formula, space group, system, functional, remark, mean electron mass [electron masses]
FePI, Pmn21, -, PBEsol, -, 1.51
ZrPtS4, "P-3m1, trigonal", -, GLLB-SC, -, 0.62
CdZn3O4, "Amm2, orthorhombic", -, PBE+D4, -, 0.10
PbSiCTe, R3m, -, revTPSS, doubtful: the gap is so narrow that the bands may be inverted, 0.29
MgAl2SiO6, "P-3m1, trigonal", +3% biaxial strain in the (0001) plane, PBE+D3(BJ), -, 0.43
Sc3In2AlN6, P3m1, +0.75% biaxial strain in the (0001) plane, PBEsol, -, 0.38
Cs2Ca2Cl5Br, "Cmmm, orthorhombic", -, PBEsol, -, 0.37
MgZnW2O8, "P2, monoclinic", -, PBE, -, 1.72
ScY2AlO6, "R3, rhombohedral", -, MS2, doubtful, 1.98
BaPbZr2O6, "Amm2, orthorhombic", +4.5% biaxial strain in the (001) plane, AM05, -, 0.73
InGaAl2O6, "R3, rhombohedral", -, LDA, -, 0.30
NaLiAg2In4S8, C2, +4.5% biaxial strain in the (001) plane, PBEsol, -, 0.16